Computed values

PBEsol+SOC run on MgAg5 (F-43m) finished: calculated bandgap = 0.00 eV
DFT (PBEsol) run on Yb6NbO12 (R-3) finished: calculated bandgap = 0.00 eV
r2SCAN meta-GGA run on TaWN2 (P31m) finished: calculated bandgap = 0.00 eV
LAK run on TaWS2Se2 (P3m1), +3% biaxial strain in the (0001) plane finished: calculated bandgap = 0.00 eV
HSE06 hybrid DFT run on AlB2N3 (P3m1), +1% uniaxial strain along [11-20], other dimensions held finished: calculated bandgap = 4.40 eV
HSE06 hybrid DFT run on BaPb2F6 (Immm), at 10 GPa finished: calculated bandgap = 5.62 eV
HSE06+D3(BJ) run on YZnPS (R-3m) finished: calculated bandgap = 1.61 eV
r2SCAN meta-GGA run on PbHg3S2Te2 (Amm2) finished: calculated bandgap = 0.57 eV
PBEsol0 run on Cs2Al2Sb2S (C2/m) finished: calculated bandgap = 2.04 eV
EV93 run on MoSi2C3 (P3m1) finished: calculated bandgap = 0.00 eV
HSE06 hybrid DFT run on MgCd2O3 (P-3m1) finished: calculated bandgap = 2.03 eV
HSE06 hybrid DFT run on Zr4MoAl3 (I4/mmm) finished: calculated bandgap = 0.00 eV